First-principles data

HfZrTi₄V₂Si₈ (space group Cmmm)
functional: MS2
electronic density of states near the Fermi level (within about 0.4 eV): 0.540 states/eV per atom

ZrSSe (space group P-3m1), sheet, 3 layers
functional: HSE
remark: doubtful
ionization energy: 6.3 eV